DFT results

Formula, Space group, System, Functional, Remark, Result
InTlCu₂S₄, I4̄, -, DFT-r2SCAN, -, a 5.573 Å; length of lattice vector c 11.20 Å
BaAgAsTe3, P21/m, "(110) surface, 11.6 Å film", TM, -, E_vac − E_CBM 3.17 eV
MgPSe₃, -, "Si_P defect in a sheet, x_Si = 7.14%", r²SCAN+D4, "doubtful: the moment doesn't fit the electron count, so bands are partly filled on this k-mesh", net spin magnetisation per cell 0.500 μ_B; maximum site-projected spin moment 0.033 μ_B
Ag3NO3Se, R3c, "P substituting for Se, 1 in 4", DFT-r2SCAN, doubtful, energy of substitution -5.26 eV
AlSr₂BaO₄F, I4/mcm, -, HSEsol, -, theoretical largest energy gap near the Fermi level 6.206 eV; theoretical E_gap (HOMO-LUMO) 6.206 eV
CrLiBr₄, -, "neutral Va_Cr defect in a sheet, 36-atom supercell", DFT-HSE06, -, VBM depth below vacuum 7.49 eV
Mn₂TaSi, Fm3̄m, -, SevenNet-0 (machine-learned potential), without LO-TO splitting, highest optical phonon frequency at Γ 274 cm⁻¹
In₂RhIr, Fm3̄m, "(110) surface plane, thickness t = 11.3 Å", DFT-HSE06, doubtful: it includes the strain energy of another functional's geometry, E_surf 1.23 J m⁻²
RuOsP₄, P2/m, -, DFT-PBEsol, -, formation energy per atom -0.65 eV atom⁻¹
VZrSi₂O₇, C2, "neutral Va_O defect (site 3 of 4), 33-atom supercell", DFT-HSE06, -, theoretical largest energy gap near the Fermi level 2.227 eV; theoretical E_gap (HOMO-LUMO) 2.227 eV; net spin magnetisation per cell 9 μ_B; maximum site-projected spin moment 2.625 μ_B
LaZnAs2, -, "(100) film, about 8 Å thick (on the ordered crystal's own axes)", DFT-PBEsol, -, work function Φ 3.86 eV
cobalt arsenide sulfide, Pmn2₁, "(010) surface plane, thickness t = 9.1 Å", DFT-PBEsol, -, work function Φ 4.63 eV
In₂Sc₃Mg, -, "thin (110)-oriented layer, approximately 8 Å thick, with Tl on the outermost In sites", DFT-HSE06, -, work function Φ 4.02 eV
Au₂Cs₃I, P4/mmm, "neutral Va_Cs defect (next to 4 Au, 6 Cs and 4 I), 24-atom supercell, elemental reference states", MS-B86bl, doubtful: it includes the strain energy of another functional's geometry, E_f 2.08 eV
AlGaAs₂, P3m1, "neutral Va_Al defect (site 2 of 3), 48-atom supercell, elemental reference states", DFT-r2SCAN, doubtful, E_f 4.21 eV
Al₂Cu₄Ti₃, P3̄m1, -, SevenNet-l3i5 (machine-learned potential), -, bulk modulus B 130 GPa